B3LYP-D4/C-PCM gives TS1 of Ti-O bond cleavage in the TiO2 cluster model Ti(OH)2F-OTi(OH)3 by H2O2 in water, with the O-O bond of H2O2 retained (3 further explicit waters, etchant at 1 mol/L, a path on which the metal first binds the new group; at this point: Ti-O forms and H transfer) a length of the Ti–O bond to the leaving group of 1.867 Å, an imaginary frequency magnitude of 644 1/cm, an interatomic distance r(Ti-O) for the developing bond of 2.244 Å and an attack angle relative to the bond to the leaving group of 85 deg.
r2SCAN + T-matrix gives interstitial H in zinc-blende AlP (F-43m) (charge -1) (remark: not checked against measurements; the defect's scattering is probably a little low; a charged defect's resonance can depend on the cell's size) a lowest resonance frequency in phonon scattering from the phase shifts, including broad resonances of 2.2 THz.
optB86b-vdW on r2SCAN geometries gives the point defect Rh(i) in tungsten carbide WC (P-6m2) (remark: not checked against measurements) a heat of solution of Rh from bulk rhodium of 10.54 eV.
r2SCAN+rVV10 predicts that Pb-for-Te substitution in a freestanding 2H-phase MoTe2 monolayer (remark: such values missed their lab check) has a (+/0) charge transition level above the VBM of 0.00 eV, a (+/0) charge transition level below the CBM of 1.18 eV, an ε(+1/0) vs. vacuum of -5.08 eV, a (0/−) charge transition level above the VBM of 0.85 eV, a (0/−) charge transition level below the CBM of 0.33 eV and an ε(0/-1) vs. vacuum of -4.23 eV.
GGA-PBEsol gives the band of the bend of OH bonded to Ga and In (the 3rd highest in wavenumber of 4 such; one mode per cell) at the reacting site before the step O-SiH2(NEt2)* + H2O → O-SiH2(OH)* + HNEt2 (earlier: SiH2(NEt2)2 binds at O-H and loses NEt2 as HNEt2) on amorphous InGaZnO4 with 6.9 OH per nm² (1.2 nm² cell) (remark: such values missed their lab check in r2SCAN+rVV10; one small patch, and a learned potential made the glass) an ω_harm of 795 1/cm.
HSE gives Ba on Hf's site next to interstitial H in monoclinic HfO2 (P21/c) (charge 0, spin 1/2, about C1 symmetry, nucleus: Hf with 8 O at 2.04 to 2.88 Å, 2.15 Å from the atom with the most spin) (remark: this charge is never the stable one; the isotropic part lacks core polarization) an isotropic hyperfine coupling constant of ¹⁷⁷Hf of -9.99 MHz and a ¹⁷⁷Hf anisotropic hyperfine parameter b (A∥ = a + 2b) of -0.53 MHz.
one-shot HSE06 on r2SCAN+rVV10 orbitals and geometries gives a nonpolar o-phase (Pbcn) Hf0.5Zr0.5O2 (011) film with 8 layers of metal ions and vacuum on both sides (2 H2O adsorbed on each side of the slab per 38 Å² cell, Hf and Zr on alternating planes, indexed to a 4.9 × 5.7 × 5.2 Å bulk cell) (remark: not checked against measurements) a bulk energy of the parent phase with respect to monoclinic P21/c bulk of 82.2 meV per cation.
ωB97M-V//r2SCAN+rVV10 gives the reaction AlCl3(N2H4)* + N2H4(g) → AlCl3(N2H4)2* at a top Al atom (originally bonded to 3 O) on bare α-Al2O3(0001) (1.37 nm² cell) (remark: not checked against measurements; a state may be metastable) a ligand uptake energy (negative = exothermic) of -2.20 eV.